Computed values

We ran DFT-PBEsol on the (010) facet of orthorhombic RhCoCuAl$_3$ (Amm2, #38) (d$_{slab}$ = 6.2 Å) and found that its density of states within about 0.2 eV of the Fermi energy is 0.417 states/eV per atom.